First-principles data

Ag$_{2}$MgS$_{4}$Sn in I$\bar{4}$ was studied in DFT-PBEsol, where its single-crystal elastic constant C13 equals 54.60 GPa, its single-crystal elastic constant C33 equals 72.89 GPa, its single-crystal elastic constant C44 equals 21.18 GPa, its Poisson's ratio (Voigt–Reuss–Hill average) equals 0.383, its longitudinal sound velocity v$_{l}$ (polycrystalline) equals 4.318 km/s and its v$_{t}$ (polycrystal) equals 1.877 km/s.
NiV in P4/mmm was studied in DFT-PBEsol, where its single-crystal elastic constant C13 equals 162.3 GPa, its single-crystal elastic constant C33 equals 371.1 GPa, its single-crystal elastic constant C44 equals 143.9 GPa, its Poisson's ratio (Voigt–Reuss–Hill average) equals 0.325, its longitudinal sound velocity v$_{l}$ (polycrystalline) equals 6.601 km/s and its v$_{t}$ (polycrystal) equals 3.365 km/s.
Within hybrid DFT (HSE06), Mg$_{2}$Se$_{4}$Sn in I$\bar{4}$2m is found to have a single-crystal elastic constant C13 of 23.59 GPa, a single-crystal elastic constant C33 of 36.62 GPa, a single-crystal elastic constant C44 of 20.63 GPa, a Poisson's ratio (Voigt–Reuss–Hill average) of 0.291, a longitudinal sound velocity v$_{l}$ (polycrystalline) of 3.284 km/s and a v$_{t}$ (polycrystal) of 1.783 km/s.
Y2ZnGeN4 in I-4 was studied in DFT (LDA), where its single-crystal elastic constant C13 equals 134.1 GPa, its single-crystal elastic constant C33 equals 142.7 GPa, its single-crystal elastic constant C44 equals 70.64 GPa, its Poisson's ratio (Voigt–Reuss–Hill average) equals 0.385, its longitudinal sound velocity v$_{l}$ (polycrystalline) equals 5.872 km/s and its v$_{t}$ (polycrystal) equals 2.539 km/s.
AlAs$_{4}$Ga$_{4}$P in R3m was studied in DFT-PBEsol, where its single-crystal elastic constant C13 equals 35.10 GPa, its single-crystal elastic constant C33 equals 147.9 GPa, its single-crystal elastic constant C44 equals 38.88 GPa, its Poisson's ratio (Voigt–Reuss–Hill average) equals 0.248, its Vickers hardness predicted by an empirical model equals 6.643 GPa and its longitudinal sound velocity v$_{l}$ (polycrystalline) equals 5.247 km/s.
Within DFT-PBEsol, YInN2 in I41/amd is found to have a single-crystal elastic constant C13 of 124.5 GPa, a single-crystal elastic constant C33 of 315.2 GPa, a single-crystal elastic constant C44 of 112.1 GPa, a Poisson's ratio (Voigt–Reuss–Hill average) of 0.257, a longitudinal sound velocity v$_{l}$ (polycrystalline) of 6.481 km/s and a v$_{t}$ (polycrystal) of 3.704 km/s.
Within rVV10, Sc$_{2}$Se$_{2}$Te in R$\bar{3}$m is found to have a single-crystal elastic constant C13 of 15.63 GPa, a single-crystal elastic constant C33 of 46.15 GPa, a single-crystal elastic constant C44 of 9.50 GPa and a Poisson's ratio (Voigt–Reuss–Hill average) of 0.279.
Within DFT (r2SCAN), CrMn$_{3}$Ta$_{2}$ in R$\bar{3}$m (remark: doubtful) is found to have a single-crystal elastic constant C13 of 81.88 GPa, a single-crystal elastic constant C33 of 319.5 GPa, a single-crystal elastic constant C44 of 106.0 GPa, a maximum atom-resolved spin moment of 2.335 μ_B, a Poisson's ratio (Voigt–Reuss–Hill average) of 0.202 and a longitudinal sound velocity v$_{l}$ (polycrystalline) of 5.284 km/s.